Calculated properties

With DFT-PBE, we obtain for InBC (P-6m2) (remark: doubtful) a near-Fermi-level density of states (DOS, window half-width ≈ 0.2 eV) of 0.265 states/eV per atom.

Calculations on gallium(III) antimonide-I with DFT-PBE yield a volume of 30.0 Å3/atom.